| formula | system | functional | remark | work function with the adsorbate present [eV] |
|---|---|---|---|---|
| (0001) face of ruthenium with 25% of its hcp hollows filled by oxygen in a 2×2 superstructure | intact adsorbed ZrCp(NMe2)3, adsorption density 0.99 nm⁻² | r2SCAN on r2SCAN+rVV10 geometries | - | 3.78 |
| Ir(111), with a quarter layer of O in fcc hollows (2×2) | reacted trisilylamine (split into H4NSi3 (on Ir and O) and 5 × H (on Ir)), coverage 0.98 per nm² | r2SCAN on r2SCAN+rVV10 geometries | other products may be lower | 5.16 |
| Mo(110) (clean surface) | intact adsorbed HfCl4, adsorption density 0.89 nm⁻² | r2SCAN on r2SCAN+rVV10 geometries | - | 4.25 |
| TiN(111) with a mixed O/OH termination (O:OH = 2:1) filling all sites of the next N layer | intact adsorbed BF3, adsorption density 1.08 nm⁻² | r2SCAN on r2SCAN+rVV10 geometries | an idealized termination | 5.03 |